With r2SCAN+rVV10, we obtain for the reaction O-AlBr2* + H → O-AlBr* + HBr (ligand's removal by a hydrogen atom; following O-H* + AlBr3 → O-AlBr2* + HBr; the grafted Al is bonded to one O and one OH of the surface) on (101) surface of α-cristobalite SiO2 with 4.9 Q³ silanols per nm² (1.63 nm² supercell) a highest occupied orbital energy E_HOMO of the reacted slab (vacuum level at zero, any gaseous product desorbed) of -5.09 eV, a vacuum-referenced LUMO level of the slab after the step and desorption of any gaseous product of -2.87 eV and a Δμ_z per cell (z outward, surface after the step minus surface before, any gaseous product removed) of 0.13 e Å. With r2SCAN+rVV10, we obtain for the reaction Si3H8(g) → Si3H7* + H* (dissociative adsorption) at the two atoms of one dimer (bare Si and bare Si) on H-terminated Si(001)-2×1 (except at the reaction site) (2.36 nm² supercell) (remark: its k-points omit Γ, so the gap may be too wide) a top of the slab's occupied states referenced to vacuum before the step of -5.15 eV and a lowest unoccupied eigenvalue of the slab prior to the step (E_vac = 0) of -3.98 eV.